Calculated properties

m-HfO2, Mn atom occupying a Hf lattice site (Mn_Hf), net spin 3 μB at charge 0 and 4 μB at charge -1; DD-r²SCAN (remark: such values missed their lab check); vertical emission energy if radiative (electron capture at charge 0): 2.95 eV; vertical photoionization energy (electron release from charge -1): 5.59 eV